Computed values

V_O near the amorphous-Al₂O₃/ZnO(11-20) interface, 5.3 Å into the amorphous Al2O3 from interface 1, total charge +1, reaction: H in the O vacancy → the vacancy + H on a nearby anion by r2SCAN + transition-state theory with a kT/h prefactor (remark: one path at one site in one model; the products have a lower arrangement; not checked against measurements) => log10 of the ZPE-corrected reverse rate constant in s⁻¹ at 125 °C 0.2, log10 of the ZPE-corrected reverse rate constant in s⁻¹ at 400 °C 5.6
IrF₆* + AlI₂* → IrF₅* + AlFI₂* on IrAl(110) (Al/Ir termination) by RPBE//rev-vdW-DF2 (remark: this method puts whole depositions too far uphill; the surface itself rearranges) => energy change of the surface reaction, each species adsorbed on its own -3.45 eV
excess chlorine atom in a-Ta₄N₅, averaged over structural models, ZPE neglected by RPBE on rescaled r2SCAN geometries (remark: not checked against measurements; an unconverged hop may be higher; leaves out a cell with no converged saddle; for H in metallic glasses such barriers are mostly above the measured ones; a learned potential made the glass) => permeation activation energy (per atom, referenced to gas-phase Cl₂) 3.24 eV
rhombohedral yttrium oxyfluoride in R-3m, #166, gallium-for-yttrium substitution by HSE06 (remark: the host's gap may be too narrow) => (-2/0) level relative to the valence band maximum 5.03 eV, (-2/0) level's depth below the conduction band minimum 1.60 eV
gas-phase dissociative ionization e⁻ + 1-C4F8 → C2F5⁺ + C2F3 + 2 e⁻, parent molecule: octafluoro-1-butene by PBE0-D3(BJ)//ωB97X-D3(BJ) => thermochemical threshold at 0 K 13.66 eV
interstitial H near the a-Hf₀.₅Zr₀.₅O₂/a-SiO₂ interface, within amorphous Hf₀.₅Zr₀.₅O₂, 0.1 Å off interface 1, attached to 1 O in charge state q = +1, to 1 Hf in charge state q = -1 by HSE06 (remark: one site in one model; this method missed its lab check) => Fermi contact coupling of 1H at the atom carrying the most spin, charge state 0 1451.8 MHz
the reaction Mo(CO)3* → Mo(CO)2* + CO* on Si-terminated tetragonal MoSi2(112) by harmonic transition-state theory on optB88-vdW//rev-vdW-DF2 (remark: the same calculation in rev-vdW-DF2 missed its lab check on barriers) => log₁₀ of the forward rate constant kf (s⁻¹) at 200 °C 5.0, log₁₀ of the forward rate constant kf (s⁻¹) at 300 °C 6.3, log₁₀ of the forward rate constant kf (s⁻¹) at 400 °C 7.3, log10 of the reverse rate constant in s⁻¹ at 300 °C, per site at unit coverages 10.5
vacancy-compensated layered hexagonal GaN (buckling fixed at zero, 12.5 cation% Ca, 4.17% of N sites vacant), zero external stress, random alloy modelled by one Ga₄₂Ca₆N₄₆ SQS by r2SCAN+rVV10 (remark: not checked against measurements) => ΔE vs. wurtzite (B4) 339.4 meV per formula unit
bare Ir(111), Cl atom (in ClMoO2; bonded to Mo) of the adsorbed product of the step MoO2Cl2 → MoO2Cl* + Cl*, coverage 0.98 per nm² by PBEsol ΔSCF on r2SCAN+rVV10 geometries (remark: its lab check passed, but had no case like this; the product may have lower forms) => Cl 2p3/2 BE (vs. EF, one-point calibration to experiment) 198.49 eV
fully strained (unrelaxed in-plane) epitaxial Ni layer on Pt(110) by rev-vdW-DF2 (remark: the same calculation in r2SCAN+rVV10 missed its lab check on wetting; two layers have merged into one denser, buckled layer) => differential formation energy per atom of monolayer 3 (reference: unstrained bulk metal) -0.14 eV
Ni_4 on fully CH₃-terminated Si(111) (one CH₃ on each top Si atom), lowest-energy structure found, unreacted with the surface by rev-vdW-DF2 (remark: the same calculation in r2SCAN+rVV10 missed its lab check; an atom lies within the surface; may include a change of the surface itself; includes the cost of raising sunken adatoms to the surface; the flat form isn't level) => per-atom dissociation energy of the supported cluster into isolated adatoms -0.06 eV, ΔE for detaching one adatom to infinite separation on the surface -0.75 eV
the gas-phase reaction Cu(nacnac)(OH2) → Cu(nacnac) + H2O, nacnac: N,N'-dimethyl-2,4-pentanediiminato by r2SCAN-D4//PBE0-D3(BJ) (remark: this method missed its lab check) => bond dissociation energy at 298 K (as an enthalpy) 30.7 kJ/mol
free-standing WSi₂N₄ monolayer with N at the W site by dielectric-dependent range-separated hybrid r2SCAN => highest thermodynamically stable charge state 1 e, lower limit of the stable charge-state range -2 e
gas-phase oxidative addition Rh(C2H4)(acac) + CH3CH2I → Rh(C2H4)(C2H5)(acac)I, acac: acetylacetonate by ωB97M-V//ωB97X-D3(BJ) (remark: this method missed its lab check on transition metals' reaction enthalpies) => H(products) − H(reactants) at 298 K -138.6 kJ/mol, free enthalpy of reaction ΔrG at 100 °C and 1 bar -67.6 kJ/mol, free enthalpy of reaction ΔrG at 200 °C and 1 bar -48.1 kJ/mol, free enthalpy of reaction ΔrG at 300 °C and 1 bar -28.8 kJ/mol, free enthalpy of reaction ΔrG at 400 °C and 1 bar -9.5 kJ/mol
a-InGaO (In:Ga = 1:1), O atom (bonded to 2 In and 1 Ga; to 3 In and 1 Ga without the defect; 1.61 Å from the defect) at interstitial H (charge -1; as a hydroxyl; nearest metals Ga at 2.6 Å, In at 2.6 Å, In at 2.6 Å, In at 2.7 Å and In at 3.2 Å) by LAK on r2SCAN geometries (remark: such values missed their lab check; a learned potential made the glass; it may ionize in a larger cell; metals trap two of the electrons, and in HSE06 such forms are almost never as stable as charge +1) => ¹⁷O quadrupolar coupling constant C_Q 3.20 MHz
As₂Se₃ in non-crystalline form, reaction As-As + H2O → As-OH + H-As of one molecule with one As-As bond, at one 2.57 Å bond picked for a low transition state and for a low product, with the attacked As bonded to 2 Se and 1 As, and the leaving As to 2 Se and 1 As at angles of 97° and 98° to the bond, at the transition state by r2SCAN+rVV10 (remark: a learned potential made the glass; a higher saddle may lie on the way) => QTAIM charge of the attacked As center 0.78 e, Bader effective charge of the departing As atom 0.20 e, q_Bader(O of the molecule) -1.19 e, atoms-in-molecules (AIM) net charge of the transferred hydrogen 0.41 e
ZnO (zinc oxide), defect pair of a copper-for-zinc substitution and a hydrogen interstitial defect, ground-state configuration in each charge state by HSE06 (remark: not checked against measurements) => defect relaxation volume for q = 0 6.8 Å^3, dE_f/dε for biaxial strain in the (001) plane, tension positive, q = 0 -107 meV/%, dE_f/dε for uniaxial stress ∥ [100] (ε > 0 in tension, q = 0, min. over orientations) -34 meV/%, dE_f/dε for uniaxial stress ∥ [100] (ε > 0 in tension, q = 0, max. over orientations) -22 meV/%
Ti_Te defect in a free-standing 2H-MoTe₂ monolayer by HSE06 (remark: may be a broken-symmetry spin state; such sites, shapes and spins missed their lab check) => net spin magnetic moment (q = +1) 1 Bohr magnetons
BaNb7O9 in P4/mmm, r2SCAN structure by r2SCAN+SOC + Boltzmann transport with a constant relaxation time (remark: the same calculation in r2SCAN missed its lab check on Hall coefficients for a constant mean free path; so anisotropic that a polycrystal's value can lie far from the mean) => ordinary RH at 295 K (H ∥ a, low-field limit, negative if electron-like) 0.988 ×10⁻¹⁰ m³/C, ordinary weak-field Hall coefficient at 295 K with the field along the c axis (negative for electron-like carriers) -1.88 ×10⁻¹⁰ m³/C, direction-averaged initial slope dρ_H/dB of the ordinary Hall resistivity at 295 K (negative if electron-like) 0.031 ×10⁻¹⁰ m³/C
clean Cu(111), C atom (bonded to 2 H, C and Si) of intact adsorbed Si(nPr)(OMe)3, surface coverage 0.67 nm⁻² by PBEsol ΔSCF on r2SCAN+rVV10 geometries (remark: its lab check passed, but had no case like this; the hole is probably overscreened in this small cell) => C 1s BE (vs. EF, one-point calibration to experiment) 284.94 eV
gaseous AlH2Br, name: bromodihydridoaluminium by B2GP-PLYP-D3(BJ)//ωB97X-D3(BJ) => vertical IE 10.73 eV, adiabatic IP 10.37 eV
am-Ga₂O₃, Ga atom (neighbours O at 1.82, 1.82, 1.89 and 1.92 Å; nearest metal Ga at 2.87 Å; 3.89 Å from the defect) at an O vacancy (charge +1; the missing O was bonded to 3 Ga; nearest metals Ga at 1.9 Å, Ga at 2.0 Å, Ga at 2.2 Å, Ga at 3.1 Å and Ga at 3.3 Å) by LAK on r2SCAN geometries (remark: not checked against measurements; a learned potential made the glass; the isotropic part lacks core polarization; this form is never the stable one in HSE06) => isotropic ⁶⁹Ga hyperfine interaction A_iso 65.5 MHz, principal ⁶⁹Ga hyperfine coupling constant of smallest magnitude 63.0 MHz, intermediate-magnitude ⁶⁹Ga A-tensor principal component 63.4 MHz, ⁶⁹Ga hyperfine principal value (largest in magnitude) 70.2 MHz
Pca2₁ HfO₂ with 6.25% Ce on the cation sites, epitaxially strained to the (111) plane of the polar phase at +3% biaxial strain, in its own lowest-energy orientation, single Hf₃₀Ce₂O₆₄ SQS by LDA (remark: not checked against measurements) => energy above the polar Pca2_1 film 0.0 meV per formula unit
substitutional O on the Se site in freestanding 1T-SnSe₂ monolayer by HSE06 (remark: a lower bound, as the guest's own compounds aren't counted; not checked against measurements) => formation energy of the neutral defect under Sn-rich conditions, with μ_O referenced to O₂ gas -1.70 eV, formation energy of the neutral defect under Se-rich conditions, with μ_O referenced to O₂ gas -1.09 eV